compound & symmetry & functional & volume [Å³/atom] \\
\hline
Mn3ZnO10 & P-1 & r²SCAN+U+rVV10 & 12.7 \\
Zn5Au4 & C2/m & r2SCAN meta-GGA & 15.5 \\
Sc2SbP & P63/mmc & r2SCAN meta-GGA & 22.0 \\
In4YLa3 & P4/mmm & r2SCAN meta-GGA & 29.8 \\
SnAg2SbSe4 & I4/mmm & r²SCAN+rVV10 & 23.1 \\
NiMnVS4 & Imma & r2SCAN meta-GGA & 16.8 \\
La4NiCu3 & Pmm2 & r2SCAN meta-GGA & 24.4 \\
CuSm2FrS4 & Cmcm & r²SCAN+rVV10 & 25.4 \\
PmTlGeS4 & P21/m & r²SCAN+rVV10 & 25.1 \\
Fe2SbI8 & Cm & r²SCAN+U+rVV10 & 39.9 \\
AlNiTa2 & P4mm & r2SCAN meta-GGA & 15.1 \\
CoLaSb & Cmcm & r2SCAN meta-GGA & 24.6 \\
Hf2TiNi4Si4 & Immm & r2SCAN meta-GGA & 13.6 \\
U2CaO6 & Immm & r²SCAN+U & 12.9 \\
TlNa2RbI4 & P2/m & r²SCAN+rVV10 & 38.6 \\
Co3FeP4O16 & Pm & r²SCAN+U & 11.2 \\
Pu2CrK3Se6 & C2/m & r²SCAN+rVV10 & 27.8 \\
C26H20N6O12 & P-1 & r²SCAN+rVV10 & 9.6 \\
Ti5Hf & Immm & r2SCAN meta-GGA & 18.2 \\
MgMnB4 & Pbam & r2SCAN meta-GGA & 8.7 \\
Co4ScP2 & P42/mnm & r2SCAN meta-GGA & 11.9 \\
ZnAg2Mg2 & C2/m & r2SCAN meta-GGA & 17.6 \\
FeYb2C4 & Ibam & r2SCAN meta-GGA & 12.9 \\
Fe8Cr4Y & I4/mmm & r2SCAN meta-GGA & 12.9 \\
Zr2ThBa3O9 & P-3m1 & r2SCAN meta-GGA & 16.2 \\
Ga2Sc6O & Fm-3m & r2SCAN meta-GGA & 18.6 \\
Na2PbMnCl6 & R3 & r²SCAN+U+rVV10 & 25.3 \\
AuAg5Sc6 & Cmmm & r2SCAN meta-GGA & 19.8 \\
Ga6Ca & P4/mmm & r2SCAN meta-GGA & 19.9 \\
Mn2CrC & P21/m & r2SCAN meta-GGA & 10.5 \\
U2NaK3S6 & C2/m & r²SCAN+rVV10 & 26.1 \\
Ni4MgSi6 & I-42m & r2SCAN meta-GGA & 13.6 \\